Calculated properties

Ti5RhPd4 (P4/mmm) by DFT-r2SCAN -> ρλ along the worst axis 13.3 ×10⁻¹⁶ Ω m²
tetragonal RhV₂Zr₂ (I4/mmm, tetragonal) by DFT-r2SCAN -> ρλ along the worst axis 27.8 ×10⁻¹⁶ Ω m²
monoclinic FeGa₂Pt₈ (C2/m, monoclinic) by DFT-r2SCAN -> ρλ along the worst axis 20.9 ×10⁻¹⁶ Ω m², degree of spin polarization of the current 37 %
orthorhombic NbNi₂TaV₂ (Amm2, orthorhombic) by DFT-r2SCAN -> ρλ along the worst axis 24.3 ×10⁻¹⁶ Ω m²
monoclinic Nb₂S₆W (C2/m, monoclinic) by r²SCAN+rVV10 -> ρλ along the worst axis 117 ×10⁻¹⁶ Ω m²
monoclinic Ca₂GaO₆Pt (P2₁/c, monoclinic) by DFT-r2SCAN -> ρλ along the worst axis 34.3 ×10⁻¹⁶ Ω m²
monoclinic MnTe₄Ti (P2/m, monoclinic) by r²SCAN+rVV10 -> ρλ along the worst axis 51.4 ×10⁻¹⁶ Ω m², degree of spin polarization of the current 39 %
orthorhombic AlAuBaZn₂ (Imm2, orthorhombic) by DFT-r2SCAN -> ρλ along the worst axis 21.9 ×10⁻¹⁶ Ω m²
ErAu (Cmcm) by DFT-r2SCAN -> ρλ along the worst axis 17.2 ×10⁻¹⁶ Ω m²
monoclinic BaO₄ (C2/c, monoclinic) by DFT-r2SCAN -> ρλ along the worst axis 92.1 ×10⁻¹⁶ Ω m², degree of spin polarization of the current -100 %
La2FePt3Si4 (P-4m2) by DFT-r2SCAN -> ρλ along the worst axis 77.0 ×10⁻¹⁶ Ω m²
rhombohedral Cu₃GaTe₄ (R3m, rhombohedral) by r²SCAN+rVV10 -> ρλ along the worst axis 31.5 ×10⁻¹⁶ Ω m²
orthorhombic In₂P₄SiSn (Fmm2, orthorhombic) by DFT-r2SCAN -> ρλ along the worst axis 265 ×10⁻¹⁶ Ω m²
rhombohedral La₈NP₃Se₄ (R-3m, rhombohedral) by r²SCAN+rVV10 -> ρλ along the worst axis 38.7 ×10⁻¹⁶ Ω m²
hexagonal Cu₃MnPd₃ (P6₃/m, hexagonal) by DFT-r2SCAN -> ρλ along the worst axis 18.2 ×10⁻¹⁶ Ω m², degree of spin polarization of the current 27 %
tetragonal B₂Co₂Sr (I4/mmm, tetragonal) by DFT-r2SCAN -> ρλ along the worst axis 49.8 ×10⁻¹⁶ Ω m²
tetragonal Ag₃CuHf₂ (P4mm, tetragonal) by DFT-r2SCAN -> ρλ along the worst axis 32.3 ×10⁻¹⁶ Ω m², degree of spin polarization of the current -4 %
MnFe6Al3 (P21/m) by DFT-r2SCAN -> ρλ along the worst axis 21.0 ×10⁻¹⁶ Ω m², degree of spin polarization of the current 83 %
CrIr5P (P4/mmm) by DFT-r2SCAN -> ρλ along the worst axis 13.0 ×10⁻¹⁶ Ω m², degree of spin polarization of the current 0.0 %
orthorhombic AlCaZn (Pnma, orthorhombic) by DFT-r2SCAN -> ρλ along the worst axis 25.6 ×10⁻¹⁶ Ω m²
orthorhombic Bi₂O₈WY (Cmmm, orthorhombic) by DFT-r2SCAN -> ρλ along the worst axis 55.6 ×10⁻¹⁶ Ω m²
La2Ni4CuB4 (C2/m) by DFT-r2SCAN -> ρλ along the worst axis 34.5 ×10⁻¹⁶ Ω m²
tetragonal Ir₂PtRh₅ (I4/mmm, tetragonal) by DFT-r2SCAN -> ρλ along the worst axis 5.53 ×10⁻¹⁶ Ω m²
monoclinic CrMn₂S₆Tl₂ (C2/m, monoclinic) by DFT-r2SCAN -> ρλ along the worst axis 72.3 ×10⁻¹⁶ Ω m², degree of spin polarization of the current 100 %
tetragonal Fe₂MoTa₃ (P4/mmm, tetragonal) by DFT-r2SCAN -> ρλ along the worst axis 37.9 ×10⁻¹⁶ Ω m²
monoclinic Pt₇Si₄Y₃ (C2/m, monoclinic) by DFT-r2SCAN -> ρλ along the worst axis 38.9 ×10⁻¹⁶ Ω m²
tetragonal Ga₂Sr₄Zn (I4/mmm, tetragonal) by DFT-r2SCAN -> ρλ along the worst axis 67.3 ×10⁻¹⁶ Ω m²
BaAuF (Cmcm) by r²SCAN+rVV10 -> ρλ along the worst axis 881 ×10⁻¹⁶ Ω m²
orthorhombic Ru₄ScTa₃ (Pmmm, orthorhombic) by DFT-r2SCAN -> ρλ along the worst axis 17.1 ×10⁻¹⁶ Ω m², degree of spin polarization of the current 6 %
Ti4CuAlN2 (P-6m2) by DFT-r2SCAN -> ρλ along the worst axis 24.0 ×10⁻¹⁶ Ω m²
orthorhombic Mo₁₂NiSi₃ (Pmmm, orthorhombic) by DFT-r2SCAN -> ρλ along the worst axis 29.2 ×10⁻¹⁶ Ω m²
AgNiTe4 (P2/m) by r²SCAN+rVV10 -> ρλ along the worst axis 24.0 ×10⁻¹⁶ Ω m²